Computed values

tetragonal Mn-Zn compound Mn8Zn (space group I4/mmm) / PBEsol / calculated band gap: 0.0 eV
monoclinic indium gallium arsenide (In5Ga3As8) (space group Pm) / SevenNet-l3i5 (machine-learned potential) / volume: 27 Å³ per atom
Mg5Pd4Ni (space group P4/mmm) / r²SCAN / formation energy: -0.6 eV per atom
rhombohedral lithium lanthanum oxide (LiLaO2) (space group R-3m) / WC / hole mass (harmonic mean over directions): 0.984 m_e
rhombohedral As2 Ga5 N1 P2 (space group R3m) / r²SCAN / formation energy: -0.3 eV per atom
BaNbP2O8 (space group P-3m1), +1.12% shear strain between [0001] and [1-100] / PBEsol / energy relative to the unstrained cell: 0.240 meV/atom / shear stress: 0.473 GPa
monoclinic hafnium zirconium molybdenum oxide (HfZrMo4O16) (space group C2), ε_biax = +1% in the (001) plane / evGW0@r2SCAN / calculated smallest direct gap: 4.960 eV / median energy of the optical transitions: 8.921 eV
monoclinic aluminum hafnium nitride (Al5HfN6) (space group C2/m) / PBEsol / density of states within about 0.4 eV of the Fermi level: 0.185 states/eV per atom